* BaMn2F6 in P-31m: PET-OMat-S (machine-learned potential) polycrystalline shear modulus in the Voigt-Reuss-Hill approximation 18.78 GPa, VRH Young's modulus 50.43 GPa, elastic stiffness constant C11 82.28 GPa, elastic stiffness constant C12 46.53 GPa, elastic stiffness constant C13 41.67 GPa, elastic stiffness constant C33 62.40 GPa
* Sc4RuCo in P4/mmm: SevenNet-0 (machine-learned potential) polycrystalline shear modulus in the Voigt-Reuss-Hill approximation 13.65 GPa, VRH Young's modulus 38.36 GPa, elastic stiffness constant C11 127.7 GPa, elastic stiffness constant C12 75.99 GPa, elastic stiffness constant C13 53.70 GPa, elastic stiffness constant C33 60.57 GPa
* tetragonal Zn6LaSc in P4/mmm, #123: PET-OMAD-S (machine-learned potential) polycrystalline shear modulus in the Voigt-Reuss-Hill approximation 18.57 GPa, VRH Young's modulus 51.26 GPa, elastic stiffness constant C11 96.85 GPa, elastic stiffness constant C12 57.58 GPa, elastic stiffness constant C13 58.29 GPa, elastic stiffness constant C33 99.63 GPa
* orthorhombic TaNbAs2 in Imm2, #44: LDA polycrystalline shear modulus in the Voigt-Reuss-Hill approximation 100.6 GPa, VRH Young's modulus 256.8 GPa, Poisson's ratio νH in the Hill approximation 0.277, speed of sound (longitudinal, polycrystalline) 5.601 km/s, transverse sound velocity vt of the polycrystalline aggregate 3.112 km/s, Debye temperature from elastic constants 401.8 K
* tetragonal Hg4SSe2Te in I-42m, #121: PET-MAD-S 1.6 (machine-learned potential) polycrystalline shear modulus in the Voigt-Reuss-Hill approximation 12.83 GPa, VRH Young's modulus 35.24 GPa, elastic stiffness constant C11 55.03 GPa, elastic stiffness constant C12 41.66 GPa, elastic stiffness constant C13 42.03 GPa, elastic stiffness constant C33 54.94 GPa
* ZrW2TiC4 in C2/m: PET-OMAD-S (machine-learned potential) polycrystalline shear modulus in the Voigt-Reuss-Hill approximation 178.1 GPa, VRH Young's modulus 441.8 GPa, Poisson's ratio νH in the Hill approximation 0.241, speed of sound (longitudinal, polycrystalline) 6.956 km/s, transverse sound velocity vt of the polycrystalline aggregate 4.065 km/s, Debye temperature from elastic constants 609.3 K
* VCo4Ga3 in Cmcm: PET-OMat-S (machine-learned potential) polycrystalline shear modulus in the Voigt-Reuss-Hill approximation 65.05 GPa, VRH Young's modulus 173.1 GPa, maximum phonon frequency at Γ (simulation cell) 278.6 1/cm, relative energy vs. I4/mmm ordering 17.35 meV atom⁻¹, Poisson's ratio νH in the Hill approximation 0.331, speed of sound (longitudinal, polycrystalline) 5.476 km/s
* Ta4Al3 in I4/mmm: PET-OMAD-S (machine-learned potential) polycrystalline shear modulus in the Voigt-Reuss-Hill approximation 40.90 GPa, VRH Young's modulus 112.4 GPa, elastic stiffness constant C11 173.1 GPa, elastic stiffness constant C12 160.7 GPa, elastic stiffness constant C13 104.2 GPa, elastic stiffness constant C33 257.5 GPa